Computed values

wurtzite AlN doped with 25% Sc on the cation sites, (0001) layer under equibiaxial strain of -3%, one Al36Sc12N48 special quasi-random cell, domain-wall-free polarity inversion through the h-BN-like layered structure / LDA (remark: not checked against measurements) / polarization reversal barrier 488.7 meV per formula unit / ΔE between final and initial polarization states, E_final − E_initial, with dopants kept on their original sites 3.5 meV per formula unit
bare Mo(110), ordered monolayer of the sulfonic acid C12H26O3S (R-SO3H → RSO3* + ½ H2, R = dodecyl), 4.77 molecules per nm², 1 per cell / rev-vdW-DF2 (remark: this kind of calculation missed its lab check; such changes were mostly too negative) / ΔΦ -3.09 eV
splitting of Co(CO)(NO)* into co-products Co(CO)* and NO* on the (0001) face of cobalt / r²SCAN+rVV10//rev-vdW-DF2 (remark: the same calculation in rev-vdW-DF2 missed its lab check; a ligand is bound by another atom than usual) / activation energy from the adsorbed reactant 0.36 eV
ZnEt2 adsorbed on a free monolayer of MoS2, with one top S in 16 missing, 0.72 intact molecules per nm² / r²SCAN+rVV10 / shortest adsorbate-surface Zn(ads)···S(surf) contact (non-bonded) 3.16 Å / largest Δd(Zn-C) on adsorption 0.012 Å
α-cristobalite SiO2(101) surface with 4.9 single silanols/nm², etch step (*O)2GeF2 + H2O(g) → (*O)GeF2(OH) + *OH (H2O breaking the Ge-O back bond; once the site has reacted with 1 HF; Ge in place of the reacting Si atom), simulation box with 1.63 nm² in-plane area / r²SCAN+rVV10 / Ge-O distance at the transition state (a bond that the reaction forms) 1.87 Å / O-H distance at the transition state (a bond that the reaction forms) 1.16 Å / scissile O–H bond length in the transition structure 1.28 Å / scissile Ge–O bond length in the transition structure 2.02 Å / lower limit on the imaginary-mode frequency νi at the saddle point 765 cm^-1
tin silicate model compound Si(OH)3-OSn(OH)3 undergoing Si–O cleavage by HF in aqueous medium, 3 additional explicit water molecules, 1 M etchant, associative pathway, not the lowest path found / PBE0-D3(BJ)/SMD//B3LYP-D4 (remark: this method missed its lab check; the metal has fewer neighbors than in many solids, so may react far more easily than its film; the metal may hold too few waters; forms with a further bridge, which can be much lower, were left out) / free energy of activation ΔG_act (25 °C, max. rise from reactants or any prior minimum) 60.4 kJ/mol
Ru(0001) with O adatoms occupying 25% of the hcp hollow sites in a (2×2) array, reaction HfCl4 → HfCl3* + Cl*, 1.01 nm² of surface per supercell / RPBE//r²SCAN+rVV10 (remark: not checked against measurements) / reaction energy from the separated reactants to the adsorbed products, with the surface annealed -0.36 eV
MoCl5 on AlN(0001) terminated by a 3:1 mix of NH2 and NH3 on the top Al atoms, 1.00 intact molecules per nm² / RPBE-D3//r²SCAN+rVV10 (remark: not checked against measurements; the gap nearly closes, so it's sensitive to the cell and method; the slab has an unscreened polarization field; at best metastable, as a reacted form is lower in r2SCAN+rVV10) / E_slab+ads − E_slab − E_ads,free -0.75 eV
amorphous InGaZnO4 (cooled at 270 K/ps), O vacancy (charge +1; the missing O was bonded to 1 In, 1 Ga and 2 Zn; nearest metals Ga at 1.8 Å, Zn at 2.1 Å, In at 2.3 Å, Zn at 2.7 Å and Ga at 3.5 Å) / LAK on r²SCAN geometries (remark: not checked against measurements; a learned potential made the glass; it may ionize in a larger cell; this form is never the stable one in HSE06) / rms width of the whole ESR spectrum from In, Ga and H hyperfine coupling 43.4 mT / rms EPR linewidth ΔB_rms (whole pattern, In, Ga and H hyperfine structure, top-contributing nucleus left out) 14.0 mT / spin delocalization (participation ratio, fraction of the ~170-atom cell) 0.058
clean Si(001)-2×1, band of the antisymmetric P-H stretch of PH2 bonded to Ge (one mode per cell) at the reacting site after the step PH3(g) → PH2* + H* (at the two atoms of one dimer (bare Ge and bare Ge)), 2.4 nm² cell / PBEsol (remark: not checked against measurements; the product may have lower forms) / integrated IR absorption intensity per cell, polarised along the surface normal 2.2 km/mol
clean W(110), surface W atom (bonded to 10 W, and to Mo of the adsorbate; 0.1 Å below the adsorbate-free surface's top heavy atom) beside intact adsorbed MoO2Cl2, adsorbate coverage of 0.88 per nm² / r²SCAN+rVV10 (remark: partly dissociated, with a bond stretched by over 18%; at best metastable, as a reacted form is lower) / d_min(W–W) 2.64 Å / longest W–W bond length 3.19 Å / surface–adsorbate W–Mo bond length 2.36 Å
vapor-phase conversion of Pt(CH3)2(CO)2 into PtH(SiH3)(CH3)2(CO)2 via SiH4 oxidative addition / transition-state theory with Eckart tunneling on ωB97M-V//ωB97X-D3(BJ) (remark: this method missed its lab check on rates; may be far slower at low pressure) / log10 of the reaction efficiency k/k_coll at 100 °C in the high-pressure limit -16.5 / log10 of the reaction efficiency k/k_coll at 200 °C in the high-pressure limit -13.9 / log10 of the reaction efficiency k/k_coll at 300 °C in the high-pressure limit -12.2 / log10 of the reaction efficiency k/k_coll at 400 °C in the high-pressure limit -11.0
Cl-loss channel forming BClBr⁻ in DEA to gaseous BCl2Br / CCSD(T)//ωB97X-D3(BJ) (remark: not checked against measurements) / 0 K thermochemical limit for the reaction 3.42 eV
gas-phase dissociation BCl2(acac)⁺ → BCl(acac)⁺ + Cl, acac: acetylacetonato / ωB97M-V//ωB97X-D3(BJ) (remark: not checked against measurements) / dissociation energy at 0 K 0.22 eV
barium-doped HfO2 in the polar Pca2_1 phase, Ba on 3.12% of cation sites with compensating V_O on 1.56% of O sites, (111)-oriented film at +2% biaxial strain, single Hf31BaO63 special quasirandom structure / r²SCAN+rVV10 / cell volume per cation 34.19 Å³ / average polar distortion amplitude per anion, measured from the fluorite positions 0.268 Å / (σxx + σyy)/2 with z along the plane normal, tensile positive 6.4 GPa
cubic Y2O3 (space group Ia-3), N on O's site, charge +2, spin 1/2, about C1 symmetry, nucleus: O with 1 N at 1.38 Å and 3 Y at 2.27 to 2.57 Å, 1.38 Å from the atom with the most spin / r²SCAN on HSE06 geometries / quadrupolar coupling constant χ of oxygen-17 -10.9 MHz / Voronoi spin population of the atom 0.236 electrons
layered hexagonal (held flat) GaN with Ca on 16.7% of the cation sites and Hf on 16.7% of the cation sites, stress-free, one quasi-random Ga32Ca8Hf8N48 cell / PBEsol (remark: not checked against measurements) / unit-cell parameter a 3.502 Å / lattice constant c 4.649 Å
polar orthorhombic (Pca21) HfO2 with La on 12.5% of the cation sites, Ce on 6.25% of the cation sites and compensating vacancies on 3.12% of the O sites, stress-free, one quasi-random Hf26La4Ce2O62 cell, single domain, axis 1 the long one and 3 along the polarization as counted from fluorite / r²SCAN (remark: not checked against measurements; the polar phase is strongly distorted) / elastic stiffness C44 74 GPa / elastic stiffness C55 64 GPa / elastic stiffness C66 84 GPa
clean Ge(001)-(2×1), reaction C (second layer) + Ge (top layer) → C (top layer) + Ge (second layer) (direct exchange between the top two layers; the two bonded atoms swap places directly, with no adatom or vacancy to help), slab model with a 2.56 nm² lateral cell / HSE06-D3(BJ)//r²SCAN+rVV10 (remark: not checked against measurements) / E_act 2.07 eV / Ea,rev 2.23 eV
the reaction SiCl3N(CH3)2* → SiCl2N(CH3)2* + Cl* on Si-terminated hexagonal MoSi2(10-11) / RPBE//rev-vdW-DF2 (remark: the saddle is mainly another motion than the bond's breaking; the reactant is unbound in this method, so this means little) / activation energy from the adsorbed reactant 1.24 eV
gaseous SnCl3(OSiMe3) / PBE0-D3(BJ) / d_Sn-Cl (central atom-ligand bond) 2.296 Å / d_Sn-O (central atom-ligand bond) 1.911 Å / IAO partial charge of the central Sn atom 1.45 e / q_Bader(Sn), central atom 2.20 e
V_O defect in the interface region of a-HfO2 on a-InGaZnO4, at a depth of 6.3 Å in amorphous InGaZnO4 from interface 1, with 2 Ga and 1 In nearest neighbors, EF = E_VBM of a-InGaZnO4, relative to molecular O2 / HISS (remark: one site in one model; a nearby site is lower; a lower state of another sort isn't counted; not converged with the cell's size; a lower structure may be missing; not checked against measurements) / ΔHf (q = +2) -2.01 eV
c-BP, interstitial chlorine, using elemental reference phases for the atomic chemical potentials / HSE06 (remark: a lower state may be missing; not converged with the cell's size; not checked against measurements) / ΔEf(q = -1) with the Fermi energy at the VBM 9.91 eV
reaction 2 RuCp2(g) + 3 SiH4(g) → Ru2Si3(s) + 2 CpH(g) + 5 C2H4(g) / rev-vdW-DF2 (remark: this method missed its lab check, putting depositions too far uphill) / ΔE_elec of reaction -3.77 eV / reaction free energy at 200 °C with each gas at 1 bar -5.06 eV / reaction free energy at 300 °C with each gas at 1 bar -5.47 eV / reaction free energy at 400 °C with each gas at 1 bar -5.86 eV
substitutional Cl at the O site in a-InGaZnO with In:Ga:Zn = 2:1:2, O site originally coordinated by Zn (1.98 Å) and two In (2.08 and 2.09 Å) / HISS (remark: a learned potential made the glass; not checked against measurements; one site in one model) / O-vacancy filling reaction energy vs. ½Cl2 (q_empty = 0, q_filled = +1, EF at CBM, favorable below zero) -1.79 eV / O-vacancy filling reaction energy vs. ½Cl2 (q_empty = +2, q_filled = +1, EF at CBM, favorable below zero) -2.46 eV
the gas-phase dissociative electron attachment e⁻ + AsO2H → As(O)H⁻ + O / PBE0-D3(BJ)//ωB97X-D3(BJ) (remark: not checked against measurements) / 0 K thermochemical limit for the reaction 2.11 eV
single O vacancy in the near-interface region of an amorphous Al2O3/(-201)-oriented β-Ga2O3 structure, at a depth of 4.4 Å in amorphous Al2O3 from interface 2, 3-fold coordinated by Al / r²SCAN (remark: one site in one model; shallow levels aren't counted; a nearby site is lower; a lower state of another sort isn't counted; a lower structure may be missing) / stable charge across the gap of β-Ga2O3 2 e
the aqueous cleavage of the Si-Ge bond of SiH2(GeH3)-GeH3 (a cluster model of SiGe) by HO2⁻ (keeping its O-O bond), 3 further explicit waters, etchant at 1 mol/L, associative path / ωB97M-V/SMD//B3LYP-D4 (remark: this method missed its lab check; ωB97M-V's barriers for Ge and SiGe are far above those from measured etch rates) / gas-phase electronic term ΔE‡_gas of the Gibbs energy of activation at 25 °C -77.5 kJ/mol / implicit solvation term in ΔG‡ (25 °C) 77.2 kJ/mol / ΔZPE term of the free-energy barrier ΔG‡ at 25 °C -10.0 kJ/mol / thermal enthalpy contribution to the Gibbs free energy of activation at 25 °C 2.6 kJ/mol / entropic component of the activation free energy (−TΔS, 25 °C) 44.4 kJ/mol
substrate-free HfO2 film 2 cation layers thick, cut parallel to the (110) plane of the tetragonal P42/nmc crystal, Miller indices based on a 3.6 × 3.6 × 5.2 Å unit cell, in-plane lattice constants relaxed with symmetry imposed, areas taken before relaxation, unpassivated / one-shot HSE06 on r²SCAN+rVV10 orbitals and geometries (remark: not checked against measurements; the film left that phase as it relaxed, and what it became depends on the search) / surface excess energy per unit area relative to the parent crystal, averaged over both sides 2.367 J m⁻² / energy above the bulk monoclinic (P21/c) polymorph 2076.3 meV per cation
gaseous MoF5(SMe), name: pentafluoro(methanethiolato)molybdenum / ωB97X-D3(BJ) / smallest molybdenum–fluorine internuclear separation (central atom to ligand) 1.825 Å / max. central atom-ligand distance d(Mo-F) 1.850 Å / Mo-S internuclear distance 2.292 Å / θ_min(F–Mo–F) 84 deg / max. bond angle F-Mo-F 164 deg / minimum F-Mo-S angle 81 deg
anatase TiO2 supercell of 8 formula units with 1 Y and 1 V substituting for Ti, lowest-energy arrangement identified, unstressed, Cm, a ≤ b in the ideal anatase setting / PBEsol (remark: the same calculation in r2SCAN+rVV10 missed its lab check; functionals give different space groups; the cell is polar, so this may be a frozen ferroelectric's response) / soft-mode wavenumber along a 30 cm^-1 / soft TO mode frequency for E ∥ b 90 cm^-1 / polar soft-mode frequency ωSM along c 176 cm^-1 / fractional soft-mode contribution to ε_ion along a 0.90 / proportion of the ionic dielectric response along b arising from the soft phonon 0.14 / soft-mode fraction of the ionic dielectric tensor component ε_ion,cc 0.23
beta-SiC, chromium atom occupying a carbon lattice site, q = +1, spin moment 3 μB, Cr relaxed off-site into an interstitial-vacancy-like configuration, defect density 1e20 cm⁻³, without phonon-carrier scattering / HSE06 (partly with r²SCAN force constants) + T-matrix and Boltzmann transport (remark: the same calculation in r2SCAN missed its lab check on dopants that give free carriers; the defect's scattering is probably a little low; leaves out scattering by the defect's spin or reorientation; may not be converged in the phonon mesh) / lattice thermal conductivity κL at 200 K 253 W m-1 K-1 / lattice thermal conductivity κL at 400 K 148 W m-1 K-1 / lattice thermal conductivity κL at 600 K 109 W m-1 K-1